1. PdFe₆ (C2/m): DFT (r2SCAN) total magnetic moment per atom 2.41 μB per atom